First-principles data

| Formula | Case | Functional | Remark | Result |
|---|---|---|---|---|
| methylated amorphous SiO2 (a model of SiOCH), with 2.8 Si-CH3 and 1.4 OH per nm² | reaction C3H9Si* + H2 → C3H10Si + H* at a full inhibitor layer of (diethylamino)trimethylsilane (bound by SiMe3(NEt2) + H* → SiC3H9* + C4H11N; 0.7 per nm²), 1.45 nm² cell, gas at 10 Pa | transition-state theory on rev-vdW-DF2//r2SCAN+rVV10 | r2SCAN+rVV10 missed its lab check on layers' densities and losses; one patch of a glass that a learned potential made; the slab may have a lower form | Arrhenius Ea of the reaction from the adsorbed state at 250 °C 2.54 eV; log10[k(250 °C)/s⁻¹] for the adsorbed precursor state reacting -14.0; log10 kr (reverse reaction, kr in s⁻¹) at 250 °C -2.6; Ea for desorption of the gaseous product (Arrhenius, 250 °C) 0.34 eV; log10 of the desorption rate constant of the gaseous product in s⁻¹ at 250 °C 12.5; lg of the reactive collision probability at the surface at 250 °C -26.9 |
| amorphous Al2O3 with 7.2×10¹⁴ OH/cm² | reaction O-[C6H15Si]* + MoO2Cl2 → O-MoOCl2(O[C6H15Si])* at a full inhibitor layer of butyl(dimethylamino)dimethylsilane (bound by SiMe2(nBu)(NMe2) + H* → SiC6H15* + C2H7N; 2.7 per nm²), 1.11 nm² surface unit cell, gas-phase pressure of 10 Pa | transition-state theory on optB88-vdW//r2SCAN+rVV10 | not checked against measurements; a higher saddle may lie on the way; an unconfirmed saddle; one patch of a glass that a learned potential made; the slab has a lower form; with estimated vibrations | Arrhenius Ea of the reaction from the adsorbed state at 400 °C 1.28 eV; log10[k(400 °C)/s⁻¹] for the adsorbed precursor state reacting 1.8; log10 kr (reverse reaction, kr in s⁻¹) at 400 °C 2.0; log10(r_fwd / s⁻¹) per site at 400 °C, reverse reaction neglected -7.3 |
| non-crystalline Si3N4 with 4.3 surface NH2 and 4.3 surface NH per square nanometer | reaction C2H3O2* + H2 → AcOH + H* at a full inhibitor layer of acetic acid (bound by AcOH + NH2* → C2H3O2* + NH3; 4.3 per nm²), 1.16 nm² surface unit cell, gas-phase pressure of 10 Pa | transition-state theory on HSE06-D3(BJ)//r2SCAN+rVV10 | r2SCAN+rVV10 missed its lab check on layers' densities and losses; its edge-sharing tetrahedra may be unusually reactive; one patch of a glass that a learned potential made; the slab has a lower form | Arrhenius Ea of the reaction from the adsorbed state at 250 °C 2.00 eV; log10[k(250 °C)/s⁻¹] for the adsorbed precursor state reacting -10.0; log10 kr (reverse reaction, kr in s⁻¹) at 250 °C -3.4; Ea for desorption of the gaseous product (Arrhenius, 250 °C) 0.61 eV; log10 of the desorption rate constant of the gaseous product in s⁻¹ at 250 °C 10.8; lg of the reactive collision probability at the surface at 250 °C -22.6 |
| bare W(110) | reaction HfCp(NMe2)3 → C11H22HfN3* + H* (by C-H scission; HfCp(NMe2)3 = (cyclopentadienyl)tris(dimethylamido)hafnium) at a full inhibitor layer of benzenethiol (bound by PhSH → C6H5* + S* + ½ H2; 2.0 per nm²), 1.48 nm² cell, gas at 10 Pa | transition-state theory on optB88-vdW//r2SCAN+rVV10 | not checked against measurements; with estimated vibrations | Arrhenius Ea of the reaction from the adsorbed state at 250 °C 0.64 eV; log10[k(250 °C)/s⁻¹] for the adsorbed precursor state reacting 2.0; lg of the reactive collision probability at the surface at 250 °C -7.0 |
| clean Ru(0001) surface | reaction Hf(OtBu)4 → C16H35HfO4* + H* (by C-H scission; Hf(OtBu)4 = tetrakis(tert-butoxo)hafnium) at a full inhibitor layer of acetic acid (bound by AcOH → C2H3O2* + ½ H2; 7.6 per nm²), 1.57 nm² surface unit cell, gas-phase pressure of 10 Pa | transition-state theory on optB88-vdW//r2SCAN+rVV10 | not checked against measurements; from a constrained structure, not a true saddle; the inhibitors move aside, over an unknown barrier; with estimated vibrations | Arrhenius Ea of the reaction from the adsorbed state at 250 °C 4.74 eV; log10[k(250 °C)/s⁻¹] for the adsorbed precursor state reacting -34.3; lg of the reactive collision probability at the surface at 250 °C -46.4 |
| bare TiN(100) surface | reaction Ru(EtCp)2 → C14H17Ru* + H* (by C-H scission, on the surface's metal atoms; Ru(EtCp)2 = bis(ethylcyclopentadienyl)ruthenium) at a full inhibitor layer of 1,3-dimethylimidazol-2-ylidene (bound by IMe → C5H7N2* + ½ H2; 3.4 per nm²), 1.78 nm² surface unit cell, gas-phase pressure of 10 Pa | transition-state theory on optB88-vdW//r2SCAN+rVV10 | not checked against measurements; its electronic state is in doubt; with estimated vibrations | Arrhenius Ea of the reaction from the adsorbed state at 250 °C 1.94 eV; log10[k(250 °C)/s⁻¹] for the adsorbed precursor state reacting -5.2 |
| amorphous HfO2 with 6.7×10¹⁴ OH/cm² | reaction O-H* + HfCp(NMe2)3 → O-Hf(C5H5)(NMe2)2* + HNMe2 (HfCp(NMe2)3 = (cyclopentadienyl)tris(dimethylamido)hafnium) at a full inhibitor layer of trichloro(propyl)silane (bound by Si(nPr)Cl3 + H* → SiC3H7Cl2* + HCl; 2.5 per nm²), 1.19 nm² surface unit cell, gas-phase pressure of 10 Pa | transition-state theory on r2SCAN+rVV10 | not checked against measurements; a higher saddle may lie on the way; a spectator ligand has slipped on or left its metal; an unconfirmed saddle; one patch of a glass that a learned potential made; with estimated vibrations | Arrhenius Ea of the reaction from the adsorbed state at 250 °C 2.68 eV; log10(A / s⁻¹) for the reaction from the adsorbed state at 250 °C 8.1; log10[k(250 °C)/s⁻¹] for the adsorbed precursor state reacting -17.7; log10 kr (reverse reaction, kr in s⁻¹) at 250 °C 8.5; lg of the reactive collision probability at the surface at 250 °C -30.3 |
| clean Mo(110) surface | reaction C5H14NSi* + H2 → SiMe3(NMe2) + H* at a full inhibitor layer of (dimethylamino)trimethylsilane (bound by SiMe3(NMe2) → SiC5H14N* + ½ H2; 2.0 per nm²), 1.54 nm² surface unit cell, gas-phase pressure of 10 Pa | transition-state theory on rev-vdW-DF2//r2SCAN+rVV10 | r2SCAN+rVV10 missed its lab check on layers' densities and losses | Arrhenius Ea of the reaction from the adsorbed state at 250 °C 0.20 eV; log10[k(250 °C)/s⁻¹] for the adsorbed precursor state reacting 10.4; log10 kr (reverse reaction, kr in s⁻¹) at 250 °C 7.7; Ea for desorption of the gaseous product (Arrhenius, 250 °C) 0.86 eV; log10 of the desorption rate constant of the gaseous product in s⁻¹ at 250 °C 10.2; lg of the reactive collision probability at the surface at 250 °C -3.6 |